When NpB12 [Fm-3m] is calculated with DFT-r2SCAN, the maximum local moment m_max is 3.10 μ_B, the saturation magnetization is 0.41 T, the absolute spin polarisation at the Fermi level is 56 % and the energy by which FM order is favored over the best competing order is 23 meV per magnetic atom.